Simulation summary

Formula  Space group  Case  Method  Remark  Result
Cs2OsCl5Br  I4mm  (100) surface, 3.6 Å film  r2SCAN  -  EA 4.77 eV
MoW2Ge3Si3  Amm2  -  PET-OMAD-S (machine-learned potential)  -  volume per atom 14.1 Å3/atom
ZrSHCl  R3m  sheet, 2 layers  LDA  -  calculated E_g^dir 0.804 eV
ZrTi5C6  C2/m  neutral C vacancy (site 1 of 2), 36-atom cell, from the pure elements  r2SCAN  -  E_form 0.97 eV
rhombohedral ScO (11-20)  R-3m, #166  slab thickness = 9.8 Å  N12  doubtful: it includes the strain energy of another functional's geometry  E_surf 1.11 J/m^2
cubic In3Se4  P-43m, #215  -  PBEsol  -  density of states within about 0.4 eV of the Fermi energy 0.349 states/eV per atom; shear modulus (VRH average) 4.28 GPa; VRH Young's modulus 12.14 GPa; c11 28.43 GPa; c12 23.33 GPa; c44 6.04 GPa
rhombohedral AlSiTe  R-3m, #166  -  LDA+SOC  -  direction-averaged hole mass m_h (harmonic mean) 0.268 mₑ
monoclinic NaSr2LaS4  P2/m, #10  neutral missing S atom (V_S) (next to 2 La, 1 Na and 3 Sr), pure-element reservoirs, 32-atom supercell  MACE-MPA-0 (machine-learned potential)  -  E_form 4.54 eV